First-principles data

Formula; Symmetry; Method; Result
gadolinium aluminum garnet (Gd3Al5O12); -; r²SCAN with the gap of HSE06, with independent particles; "extinction coefficient κ of the film at a wavelength of 193 nm 0.07; film n at 193 nm 2.22"
Pr3CuN3; P4/mmm; r²SCAN+rVV10, with independent particles; "extinction coefficient κ of the film at a wavelength of 193 nm 1.50; film n at 193 nm 2.28"
SrPd3Bi2; C2/m; r²SCAN, with independent particles; "extinction coefficient κ of the film at a wavelength of 193 nm 1.76; film n at 193 nm 1.47; thickness for OD 3 at 193 nm 62 nm"
MgCd2Te3; Cmc21; r²SCAN with the gap of HSE06, with independent particles; "extinction coefficient κ of the film at a wavelength of 193 nm 2.24; film n at 193 nm 1.85"
pyrite-type PtBi2; -; r²SCAN, with independent particles; "extinction coefficient κ of the film at a wavelength of 193 nm 1.98; film n at 193 nm 1.01"
V6CoNi; Pm-3; r²SCAN, with independent particles; "extinction coefficient κ of the film at a wavelength of 193 nm 2.56; film n at 193 nm 0.90; thickness for OD 3 at 193 nm 44 nm"
Mo6FeNi3N2; P21; r²SCAN, with independent particles; "extinction coefficient κ of the film at a wavelength of 193 nm 2.28; film n at 193 nm 1.47; thickness for OD 3 at 193 nm 48 nm"
In2BiSb; I-42d; r²SCAN+rVV10, with independent particles; "extinction coefficient κ of the film at a wavelength of 193 nm 1.97; film n at 193 nm 0.74; thickness for OD 3 at 193 nm 59 nm"
Ag2Au3Zn3; P4mm; r²SCAN, with independent particles; "extinction coefficient κ of the film at a wavelength of 193 nm 1.23; film n at 193 nm 1.26"
La3ZnO; Imma; r²SCAN+rVV10, with independent particles; "extinction coefficient κ of the film at a wavelength of 193 nm 1.40; film n at 193 nm 1.08"
ZnMn2O4; I41/amd; r²SCAN+U with the gap of HSE06, with independent particles; "extinction coefficient κ of the film at a wavelength of 193 nm 1.00; film n at 193 nm 2.46"
Sb8S3; R-3m; r²SCAN+D4, with independent particles; "extinction coefficient κ of the film at a wavelength of 193 nm 1.73; film n at 193 nm 0.81"
MnFe3Al4; I4/mmm; r²SCAN, with independent particles; "extinction coefficient κ of the film at a wavelength of 193 nm 2.18; film n at 193 nm 2.08"
Bi2MgTe4; R-3m; r²SCAN+rVV10 with the gap of HSE06, with independent particles; "extinction coefficient κ of the film at a wavelength of 193 nm 1.46; film n at 193 nm 1.27"
NpRh8; I4/mmm; r²SCAN, with independent particles; "extinction coefficient κ of the film at a wavelength of 193 nm 2.28; film n at 193 nm 0.97; thickness for OD 3 at 193 nm 49 nm"
BaRhIn2; Cmcm; r²SCAN, with independent particles; "extinction coefficient κ of the film at a wavelength of 193 nm 1.66; film n at 193 nm 1.23; thickness for OD 3 at 193 nm 67 nm"